First-principles data

A Br atom (bonded to Ti, and to Cu of the surface; one of 2 alike) of intact adsorbed TiBr4 on Cu(111) (clean surface) (adsorbed at a surface density of 1.14 × 10¹⁴ per cm²) was studied in PBEsol ΔSCF on r²SCAN+rVV10 geometries (remark: its lab check passed, but had no case like this), where its core-level Br 3d5/2 binding energy (from the Fermi level, calibrated to one measured line) equals 68.90 eV.

A Br atom (bonded to 3 Ru of the surface; one of 2 alike) of reacted Br2 (split into 2 × Br (on Ru)) on Ru(0001) (clean surface) (adsorbed at a surface density of 0.99 × 10¹⁴ per cm²) was studied in RPBE ΔSCF on r²SCAN+rVV10 geometries (remark: other products may be lower), where its core-level Br 3d5/2 binding energy (from the Fermi level, calibrated to one measured line) equals 69.39 eV.

Within HSE06 ΔSCF on r²SCAN+rVV10 geometries, a Br atom (bonded to H, and to Al of the surface; donating an H bond to F) of intact adsorbed HBr on amorphous Al₂O₃ bearing 7.2 fluorine atoms per square nanometer (adsorbed at a surface density of 0.90 × 10¹⁴ per cm²) (remark: its lab check passed, but had no case like this; one small patch, and a learned potential made the glass; the surface is metastable, as it has a lower form; a bond of the surface opens) is found to have a core-level Br 3d5/2 binding energy (from the vacuum level of the adsorbate-free surface, calibrated to one measured line) of 77.11 eV.

Within PBEsol ΔSCF on r²SCAN+rVV10 geometries, a Br atom (in Br2Hf; bonded to Hf, and to Hf of the surface; accepting an H bond from O) of the adsorbed product of the step O-H* + O-HfBr3* → (O)2HfBr2* + HBr (earlier: HfBr4 binds at O-H and loses Br as HBr) on hydroxylated monoclinic HfO2(-111), with 2.3 terminal OH and 2.3 bridging OH per nm² (coverage 0.76 per nm²) (remark: its lab check passed, but had no case like this; the product may have lower forms) is found to have a core-level Br 3d5/2 binding energy (from the vacuum level of the adsorbate-free surface, calibrated to one measured line) of 73.78 eV.